We ran DFT (PBEsol) on Y2Rh3Cu (space group R-3m) and found that its second-order elastic constant C33 is 245.6 GPa, its second-order elastic constant C44 is 42.00 GPa and its isotropic Poisson ratio (VRH) is 0.343.
We ran DFT (PBEsol) on Hf₂Ni₄ZnIn (space group #164) and found that its second-order elastic constant C33 is 239.9 GPa, its second-order elastic constant C44 is 55.85 GPa, its isotropic Poisson ratio (VRH) is 0.346, its v_L (polycrystal) is 4.654 km/s, its S-wave velocity of the polycrystalline material is 2.261 km/s and its Debye temperature (elastic) is 308.9 K.